Simulation summary

TiCo₂Be(1 1 0) surface (space group Fm-3m), 7.9 Å slab by DFT (PBE) → density of states within about 0.2 eV of the Fermi level 0.654 states/eV per atom